tetragonal beryllium gold oxide (BeAu$_2$O$_4$) (space group P4/nmm) was studied in r²SCAN+rVV10, where its volume equals 12.1 Å³ per atom. Within DFT-r2SCAN, orthorhombic tungsten beryllium boride (W$_4$BeB$_4$) (space group Cmcm) is found to have a volume of 10.0 Å³ per atom.